Task: estimate the MACE-MPA-0 (machine-learned potential) result for Zn5S3SeTe [R3m] (remark: without LO-TO splitting).
Answer: ω_max(Γ) 309 cm⁻¹